DFT results

crystal	system	method	remark	surface energy (mean of both faces) [J/m²]	E_rel (reference: bulk monoclinic P21/c) [meV per cation]	absolute vacuum-level difference between the two surfaces [eV]
free-standing HfO2 slab (parent phase: monoclinic P21/c, orientation: (111), cation layers: 3)	clean surface	LDA on r2SCAN+rVV10 geometries	not checked against measurements	1.63	822.1	0.00